Computed values

LaSnTe in #129 by r2SCAN+rVV10 → λ at the reflectance dip 560 nm, reflectivity at the bottom of the spectral dip 29 %
LaHfZrIr$_{2}$ in #119 by r2SCAN → λ at the reflectance dip 480 nm, reflectivity at the bottom of the spectral dip 43 %